First-principles data

| Formula | System | Functional | Remark | Result |
|---|---|---|---|---|
| Si(100)-(2×1) surface with every surface dimer terminated by one H per atom | etch step (*Si)2(*SiH)SiH + CF2(g) → (*Si)2SiH-CF2-*SiH (CF2 inserting into the Si-Si dimer bond), surface area of 1.18 nm² per cell | transition-state theory on HSE06-D3(BJ)//r2SCAN+rVV10 | r2SCAN+rVV10 missed its lab check on barriers | log10 of the rate of crossing the barrier in s⁻¹ (from the gas at 1 Torr, per free site, 25 °C) -7.1; log10 of the rate of crossing the barrier in s⁻¹ (from the gas at 1 Torr, per free site, 250 °C) -3.5; log10 of the rate of crossing the barrier in s⁻¹ (from the gas at 1 Torr, per free site, 600 °C) -1.4; log10 of the rate constant of crossing the barrier in s⁻¹ (from the adsorbed state, 25 °C) 1.1 |
| α-cristobalite SiO2(101) with 4.9 single silanols per nm² | etch step (*O)3SiCl + HCl(g) → (*O)2SiCl2 + *OH (HCl breaking the Si-O back bond), 1.63 nm² cell | transition-state theory on RPBE//r2SCAN+rVV10 | r2SCAN+rVV10 missed its lab check on barriers | log10 of the rate of crossing the barrier in s⁻¹ (from the gas at 1 Torr, per free site, 25 °C) -29.2; log10 of the rate of crossing the barrier in s⁻¹ (from the gas at 1 Torr, per free site, 250 °C) -15.8; log10 of the rate of crossing the barrier in s⁻¹ (from the gas at 1 Torr, per free site, 600 °C) -8.6 |